Computed values

crystal  functional  remark  result
Al0.625Ga0.375P/In0.3125Ga0.6875P on GaP(001)  HSE06 with spin–orbit coupling  -  E_c(In₀.₃₁₂₅Ga₀.₆₈₇₅P) - E_c(Al₀.₆₂₅Ga₀.₃₇₅P) 0.269 eV; E_v(Al₀.₆₂₅Ga₀.₃₇₅P) - E_v(In₀.₃₁₂₅Ga₀.₆₈₇₅P) -0.498 eV; calculated band gap of Al₀.₆₂₅Ga₀.₃₇₅P 2.206 eV; calculated band gap of In₀.₃₁₂₅Ga₀.₆₈₇₅P 1.977 eV
β-Al0.5Ga1.5O3/β-Al1.25In0.25Ga0.5O3 on β-Al0.5Ga1.5O3(001)  a dielectric-dependent hybrid with spin–orbit coupling  -  E_c(β-Al₁.₂₅In₀.₂₅Ga₀.₅O₃) - E_c(β-Al₀.₅Ga₁.₅O₃) 0.274 eV; calculated band gap of β-Al₀.₅Ga₁.₅O₃ 5.547 eV; calculated band gap of β-Al₁.₂₅In₀.₂₅Ga₀.₅O₃ 5.998 eV
In0.875Al0.125Sb/In0.9375Ga0.0625Sb on InSb(001)  HSE06 with spin–orbit coupling  a layer has next to no gap  E_c(In₀.₉₃₇₅Ga₀.₀₆₂₅Sb) - E_c(In₀.₈₇₅Al₀.₁₂₅Sb) -0.168 eV; E_v(In₀.₈₇₅Al₀.₁₂₅Sb) - E_v(In₀.₉₃₇₅Ga₀.₀₆₂₅Sb) -0.041 eV; calculated band gap of In₀.₈₇₅Al₀.₁₂₅Sb 0.234 eV; calculated band gap of In₀.₉₃₇₅Ga₀.₀₆₂₅Sb 0.025 eV
interface of Al₀.₀₆₂₅Ga₀.₉₃₇₅As₀.₈₁₂₅P₀.₁₈₇₅ with GaAs, pseudomorphic on GaAs(001)  HSE06 with spin–orbit coupling  -  E_c(GaAs) - E_c(Al₀.₀₆₂₅Ga₀.₉₃₇₅As₀.₈₁₂₅P₀.₁₈₇₅) -0.129 eV; E_v(Al₀.₀₆₂₅Ga₀.₉₃₇₅As₀.₈₁₂₅P₀.₁₈₇₅) - E_v(GaAs) -0.092 eV; calculated band gap of Al₀.₀₆₂₅Ga₀.₉₃₇₅As₀.₈₁₂₅P₀.₁₈₇₅ 1.525 eV; calculated band gap of GaAs 1.304 eV
interface of ZnS₀.₀₆₂₅Se₀.₈₇₅Te₀.₀₆₂₅ with ZnSe, pseudomorphic on GaAs(001)  HSE06 with spin–orbit coupling  -  E_c(ZnSe) - E_c(ZnS₀.₀₆₂₅Se₀.₈₇₅Te₀.₀₆₂₅) -0.007 eV; E_v(ZnS₀.₀₆₂₅Se₀.₈₇₅Te₀.₀₆₂₅) - E_v(ZnSe) 0.117 eV; calculated band gap of ZnS₀.₀₆₂₅Se₀.₈₇₅Te₀.₀₆₂₅ 2.209 eV; calculated band gap of ZnSe 2.318 eV
interface of β-Al₀.₂₅Ga₁.₇₅O₃ with β-Al₀.₂₅In₀.₂₅Ga₁.₅O₃, pseudomorphic on β-Ga₂O₃(001)  a dielectric-dependent hybrid with spin–orbit coupling  -  E_c(β-Al₀.₂₅In₀.₂₅Ga₁.₅O₃) - E_c(β-Al₀.₂₅Ga₁.₇₅O₃) -0.195 eV; calculated band gap of β-Al₀.₂₅Ga₁.₇₅O₃ 5.231 eV; calculated band gap of β-Al₀.₂₅In₀.₂₅Ga₁.₅O₃ 5.036 eV
interface of GaAs₀.₈₇₅P₀.₁₂₅ with Al₀.₃₁₂₅Ga₀.₆₈₇₅As, pseudomorphic on GaAs(110)  HSE06 with spin–orbit coupling  -  E_c(Al₀.₃₁₂₅Ga₀.₆₈₇₅As) - E_c(GaAs₀.₈₇₅P₀.₁₂₅) 0.194 eV; E_v(GaAs₀.₈₇₅P₀.₁₂₅) - E_v(Al₀.₃₁₂₅Ga₀.₆₈₇₅As) 0.139 eV; calculated band gap of GaAs₀.₈₇₅P₀.₁₂₅ 1.387 eV; calculated band gap of Al₀.₃₁₂₅Ga₀.₆₈₇₅As 1.719 eV
interface of Al₀.₁₂₅Ga₀.₈₇₅Sb with Al₀.₃₇₅Ga₀.₆₂₅Sb, pseudomorphic on GaSb(001)  HSE06 with spin–orbit coupling  -  E_c(Al₀.₃₇₅Ga₀.₆₂₅Sb) - E_c(Al₀.₁₂₅Ga₀.₈₇₅Sb) 0.236 eV; E_v(Al₀.₁₂₅Ga₀.₈₇₅Sb) - E_v(Al₀.₃₇₅Ga₀.₆₂₅Sb) 0.106 eV; calculated band gap of Al₀.₁₂₅Ga₀.₈₇₅Sb 0.716 eV; calculated band gap of Al₀.₃₇₅Ga₀.₆₂₅Sb 1.058 eV
interface of Hg₀.₆₂₅Zn₀.₃₇₅Se with Cd₀.₃₇₅Mg₀.₆₂₅S₀.₀₆₂₅Se₀.₉₃₇₅, pseudomorphic on Hg₀.₆₂₅Zn₀.₃₇₅Se(110)  HSE06 with spin–orbit coupling  -  E_c(Cd₀.₃₇₅Mg₀.₆₂₅S₀.₀₆₂₅Se₀.₉₃₇₅) - E_c(Hg₀.₆₂₅Zn₀.₃₇₅Se) 1.247 eV; E_v(Hg₀.₆₂₅Zn₀.₃₇₅Se) - E_v(Cd₀.₃₇₅Mg₀.₆₂₅S₀.₀₆₂₅Se₀.₉₃₇₅) 0.816 eV; calculated band gap of Hg₀.₆₂₅Zn₀.₃₇₅Se 0.538 eV; calculated band gap of Cd₀.₃₇₅Mg₀.₆₂₅S₀.₀₆₂₅Se₀.₉₃₇₅ 2.600 eV
interface of InAs with Al₀.₄₃₇₅Ga₀.₅₆₂₅As₀.₀₆₂₅Sb₀.₉₃₇₅, pseudomorphic on InAs(001)  HSE06 with spin–orbit coupling  -  E_c(Al₀.₄₃₇₅Ga₀.₅₆₂₅As₀.₀₆₂₅Sb₀.₉₃₇₅) - E_c(InAs) 1.237 eV; E_v(InAs) - E_v(Al₀.₄₃₇₅Ga₀.₅₆₂₅As₀.₀₆₂₅Sb₀.₉₃₇₅) -0.404 eV; calculated band gap of InAs 0.300 eV; calculated band gap of Al₀.₄₃₇₅Ga₀.₅₆₂₅As₀.₀₆₂₅Sb₀.₉₃₇₅ 1.132 eV
interface of β-Al₀.₅In₀.₅GaO₃ with β-In₀.₅Ga₁.₅O₃, pseudomorphic on β-In₀.₅Ga₁.₅O₃(010)  a dielectric-dependent hybrid with spin–orbit coupling  -  E_c(β-In₀.₅Ga₁.₅O₃) - E_c(β-Al₀.₅In₀.₅GaO₃) -0.371 eV; calculated band gap of β-Al₀.₅In₀.₅GaO₃ 4.656 eV; calculated band gap of β-In₀.₅Ga₁.₅O₃ 4.401 eV
interface of β-Al₀.₇₅In₀.₂₅GaO₃ with β-Al₀.₅Ga₁.₅O₃, pseudomorphic on β-Al₀.₇₅In₀.₂₅GaO₃(010)  a dielectric-dependent hybrid with spin–orbit coupling  -  E_c(β-Al₀.₅Ga₁.₅O₃) - E_c(β-Al₀.₇₅In₀.₂₅GaO₃) -0.047 eV; calculated band gap of β-Al₀.₇₅In₀.₂₅GaO₃ 5.548 eV; calculated band gap of β-Al₀.₅Ga₁.₅O₃ 5.452 eV
interface of Ge with Zn₀.₆₈₇₅Mg₀.₃₁₂₅Se, pseudomorphic on GaAs(110)  HSE06 with spin–orbit coupling  this method failed a lab check: barrier for electrons  E_c(Zn₀.₆₈₇₅Mg₀.₃₁₂₅Se) - E_c(Ge) 0.114 eV
GaSb/In0.4375Al0.5625Sb on GaSb(001)  HSE06 with spin–orbit coupling  -  E_c(In₀.₄₃₇₅Al₀.₅₆₂₅Sb) - E_c(GaSb) 0.423 eV; E_v(GaSb) - E_v(In₀.₄₃₇₅Al₀.₅₆₂₅Sb) 0.126 eV; calculated band gap of GaSb 0.589 eV; calculated band gap of In₀.₄₃₇₅Al₀.₅₆₂₅Sb 1.138 eV
interface of In₀.₉₃₇₅Al₀.₀₆₂₅As with Al₀.₁₂₅Ga₀.₈₇₅As₀.₀₆₂₅Sb₀.₉₃₇₅, pseudomorphic on GaSb(001)  HSE06 with spin–orbit coupling  -  E_c(Al₀.₁₂₅Ga₀.₈₇₅As₀.₀₆₂₅Sb₀.₉₃₇₅) - E_c(In₀.₉₃₇₅Al₀.₀₆₂₅As) 0.791 eV; E_v(In₀.₉₃₇₅Al₀.₀₆₂₅As) - E_v(Al₀.₁₂₅Ga₀.₈₇₅As₀.₀₆₂₅Sb₀.₉₃₇₅) -0.499 eV; calculated band gap of In₀.₉₃₇₅Al₀.₀₆₂₅As 0.359 eV; calculated band gap of Al₀.₁₂₅Ga₀.₈₇₅As₀.₀₆₂₅Sb₀.₉₃₇₅ 0.652 eV
interface of Si₀.₆₂₅Ge₀.₃₇₅ with Si₀.₈₇₅Ge₀.₁₂₅, pseudomorphic on Si(001)  HSE06 with spin–orbit coupling  -  E_c(Si₀.₈₇₅Ge₀.₁₂₅) - E_c(Si₀.₆₂₅Ge₀.₃₇₅) -0.093 eV; E_v(Si₀.₆₂₅Ge₀.₃₇₅) - E_v(Si₀.₈₇₅Ge₀.₁₂₅) 0.259 eV; calculated band gap of Si₀.₆₂₅Ge₀.₃₇₅ 0.856 eV; calculated band gap of Si₀.₈₇₅Ge₀.₁₂₅ 1.022 eV
β-Al0.25Ga1.75O3/β-Al1.25Ga0.75O3 on β-Al0.25Ga1.75O3(001)  a dielectric-dependent hybrid with spin–orbit coupling  -  E_c(β-Al₁.₂₅Ga₀.₇₅O₃) - E_c(β-Al₀.₂₅Ga₁.₇₅O₃) 0.935 eV; calculated band gap of β-Al₀.₂₅Ga₁.₇₅O₃ 5.297 eV; calculated band gap of β-Al₁.₂₅Ga₀.₇₅O₃ 6.407 eV
interface of PbHf₀.₇₅Sn₀.₂₅O₃ with BiIn₀.₂₅Lu₀.₇₅O₃, pseudomorphic on SrSnO₃(001)  a dielectric-dependent hybrid with spin–orbit coupling  this method failed a lab check: barrier for electrons  E_c(BiIn₀.₂₅Lu₀.₇₅O₃) - E_c(PbHf₀.₇₅Sn₀.₂₅O₃) 0.784 eV
interface of MgS₀.₅₆₂₅Se₀.₄₃₇₅ with MgSe₀.₈₁₂₅Te₀.₁₈₇₅, pseudomorphic on InP(001)  HSE06 with spin–orbit coupling  -  E_c(MgSe₀.₈₁₂₅Te₀.₁₈₇₅) - E_c(MgS₀.₅₆₂₅Se₀.₄₃₇₅) -0.029 eV; E_v(MgS₀.₅₆₂₅Se₀.₄₃₇₅) - E_v(MgSe₀.₈₁₂₅Te₀.₁₈₇₅) -0.916 eV; calculated band gap of MgS₀.₅₆₂₅Se₀.₄₃₇₅ 3.814 eV; calculated band gap of MgSe₀.₈₁₂₅Te₀.₁₈₇₅ 2.869 eV
interface of Hg₀.₃₇₅Cd₀.₆₂₅Te with In₀.₈₁₂₅Ga₀.₁₈₇₅Sb, pseudomorphic on InSb(110)  HSE06 with spin–orbit coupling  a layer has next to no gap; this method failed a lab check: barrier for electrons  E_c(In₀.₈₁₂₅Ga₀.₁₈₇₅Sb) - E_c(Hg₀.₃₇₅Cd₀.₆₂₅Te) -0.205 eV
interface of AlAs₀.₈₁₂₅P₀.₁₈₇₅ with AlAs₀.₅₆₂₅P₀.₄₃₇₅, pseudomorphic on GaAs(001)  HSE06 with spin–orbit coupling  -  E_c(AlAs₀.₅₆₂₅P₀.₄₃₇₅) - E_c(AlAs₀.₈₁₂₅P₀.₁₈₇₅) -0.126 eV; E_v(AlAs₀.₈₁₂₅P₀.₁₈₇₅) - E_v(AlAs₀.₅₆₂₅P₀.₄₃₇₅) 0.081 eV; calculated band gap of AlAs₀.₈₁₂₅P₀.₁₈₇₅ 1.959 eV; calculated band gap of AlAs₀.₅₆₂₅P₀.₄₃₇₅ 1.914 eV
interface of Ge with Si₀.₂₅Ge₀.₇₅, pseudomorphic on Ge(110)  HSE06 with spin–orbit coupling  -  E_c(Si₀.₂₅Ge₀.₇₅) - E_c(Ge) -0.031 eV; E_v(Ge) - E_v(Si₀.₂₅Ge₀.₇₅) 0.165 eV; calculated band gap of Ge 0.716 eV; calculated band gap of Si₀.₂₅Ge₀.₇₅ 0.850 eV
interface of In₀.₂₅Ga₀.₇₅P with Al₀.₆₈₇₅Ga₀.₃₁₂₅As₀.₁₈₇₅P₀.₈₁₂₅, pseudomorphic on GaP(001)  HSE06 with spin–orbit coupling  -  E_c(Al₀.₆₈₇₅Ga₀.₃₁₂₅As₀.₁₈₇₅P₀.₈₁₂₅) - E_c(In₀.₂₅Ga₀.₇₅P) -0.345 eV; E_v(In₀.₂₅Ga₀.₇₅P) - E_v(Al₀.₆₈₇₅Ga₀.₃₁₂₅As₀.₁₈₇₅P₀.₈₁₂₅) 0.350 eV; calculated band gap of In₀.₂₅Ga₀.₇₅P 2.022 eV; calculated band gap of Al₀.₆₈₇₅Ga₀.₃₁₂₅As₀.₁₈₇₅P₀.₈₁₂₅ 2.027 eV
interface of In₀.₄₃₇₅Al₀.₅₆₂₅P with Zn₀.₈₁₂₅Mg₀.₁₈₇₅Se, pseudomorphic on Zn₀.₈₁₂₅Mg₀.₁₈₇₅Se(110)  HSE06 with spin–orbit coupling  this method failed a lab check: barrier for electrons  E_c(Zn₀.₈₁₂₅Mg₀.₁₈₇₅Se) - E_c(In₀.₄₃₇₅Al₀.₅₆₂₅P) -0.097 eV
interface of Al₀.₃₁₂₅Ga₀.₆₈₇₅As with AlAs, pseudomorphic on GaAs(001)  HSE06 with spin–orbit coupling  -  E_c(AlAs) - E_c(Al₀.₃₁₂₅Ga₀.₆₈₇₅As) -0.154 eV; E_v(Al₀.₃₁₂₅Ga₀.₆₈₇₅As) - E_v(AlAs) 0.408 eV; calculated band gap of Al₀.₃₁₂₅Ga₀.₆₈₇₅As 1.718 eV; calculated band gap of AlAs 1.971 eV
interface of Zn₀.₂₅Mg₀.₇₅Se₀.₃₇₅Te₀.₆₂₅ with MgS₀.₃₇₅Se₀.₃₁₂₅Te₀.₃₁₂₅, pseudomorphic on ZnTe(001)  HSE06 with spin–orbit coupling  -  E_c(MgS₀.₃₇₅Se₀.₃₁₂₅Te₀.₃₁₂₅) - E_c(Zn₀.₂₅Mg₀.₇₅Se₀.₃₇₅Te₀.₆₂₅) -0.056 eV; E_v(Zn₀.₂₅Mg₀.₇₅Se₀.₃₇₅Te₀.₆₂₅) - E_v(MgS₀.₃₇₅Se₀.₃₁₂₅Te₀.₃₁₂₅) 0.452 eV; calculated band gap of Zn₀.₂₅Mg₀.₇₅Se₀.₃₇₅Te₀.₆₂₅ 2.561 eV; calculated band gap of MgS₀.₃₇₅Se₀.₃₁₂₅Te₀.₃₁₂₅ 2.957 eV
interface of AlSb with In₀.₅Ga₀.₅As₀.₅Sb₀.₅, pseudomorphic on InAs(001)  HSE06 with spin–orbit coupling  -  E_c(In₀.₅Ga₀.₅As₀.₅Sb₀.₅) - E_c(AlSb) -0.903 eV; E_v(AlSb) - E_v(In₀.₅Ga₀.₅As₀.₅Sb₀.₅) -0.154 eV; calculated band gap of AlSb 1.419 eV; calculated band gap of In₀.₅Ga₀.₅As₀.₅Sb₀.₅ 0.362 eV
Si0.96875Sn0.03125/Si0.21875Ge0.78125 on Si0.75Ge0.25(001)  HSE06 with spin–orbit coupling  -  E_c(Si₀.₂₁₈₇₅Ge₀.₇₈₁₂₅) - E_c(Si₀.₉₆₈₇₅Sn₀.₀₃₁₂₅) 0.376 eV; E_v(Si₀.₉₆₈₇₅Sn₀.₀₃₁₂₅) - E_v(Si₀.₂₁₈₇₅Ge₀.₇₈₁₂₅) -0.647 eV; calculated band gap of Si₀.₉₆₈₇₅Sn₀.₀₃₁₂₅ 0.982 eV; calculated band gap of Si₀.₂₁₈₇₅Ge₀.₇₈₁₂₅ 0.710 eV
interface of In₀.₃₁₂₅Ga₀.₆₈₇₅P with AlAs₀.₁₂₅P₀.₈₇₅, pseudomorphic on AlAs₀.₆₂₅P₀.₃₇₅(001)  HSE06 with spin–orbit coupling  -  E_c(AlAs₀.₁₂₅P₀.₈₇₅) - E_c(In₀.₃₁₂₅Ga₀.₆₈₇₅P) -0.568 eV; E_v(In₀.₃₁₂₅Ga₀.₆₈₇₅P) - E_v(AlAs₀.₁₂₅P₀.₈₇₅) 0.434 eV; calculated band gap of In₀.₃₁₂₅Ga₀.₆₈₇₅P 2.111 eV; calculated band gap of AlAs₀.₁₂₅P₀.₈₇₅ 1.978 eV
interface of β-Al₀.₅Ga₁.₅O₃ with β-Al₀.₂₅In₀.₂₅Ga₁.₅O₃, pseudomorphic on β-Al₀.₅Ga₁.₅O₃(010)  a dielectric-dependent hybrid with spin–orbit coupling  -  E_c(β-Al₀.₂₅In₀.₂₅Ga₁.₅O₃) - E_c(β-Al₀.₅Ga₁.₅O₃) -0.522 eV; calculated band gap of β-Al₀.₅Ga₁.₅O₃ 5.583 eV; calculated band gap of β-Al₀.₂₅In₀.₂₅Ga₁.₅O₃ 5.059 eV
interface of SrSnO₃ with CaZrO₃, pseudomorphic on CaZrO₃(001)  a dielectric-dependent hybrid with spin–orbit coupling  this method failed a lab check: barrier for electrons  E_c(CaZrO₃) - E_c(SrSnO₃) 1.944 eV
interface of In₀.₈₇₅Ga₀.₁₂₅P with InAs₀.₃₁₂₅P₀.₆₈₇₅, pseudomorphic on InP(110)  HSE06 with spin–orbit coupling  -  E_c(InAs₀.₃₁₂₅P₀.₆₈₇₅) - E_c(In₀.₈₇₅Ga₀.₁₂₅P) -0.072 eV; E_v(In₀.₈₇₅Ga₀.₁₂₅P) - E_v(InAs₀.₃₁₂₅P₀.₆₈₇₅) -0.199 eV; calculated band gap of In₀.₈₇₅Ga₀.₁₂₅P 1.314 eV; calculated band gap of InAs₀.₃₁₂₅P₀.₆₈₇₅ 1.043 eV